crystal & theory & remark & energy of the defect at the boundary minus that of the same defect in bulk TiN [eV] \\
\hline
diffusion of the pair of substitutional O and a vacancy on N sites along the Σ5 (001) twist grain boundary in rock-salt TiN & RPBE & not checked against measurements & -1.62 \\